Simulation summary

* hexagonal InGaO3 (P63/mmc): SCAN enthalpy of formation -1.94 eV per atom